[DD-RSH-CAM] Na7SbO6 (R3): computed E_gap = 5.78 eV
[LDA] Mn2ZrO6 (P-31m) (remark: not the ground state): computed E_gap = 0.84 eV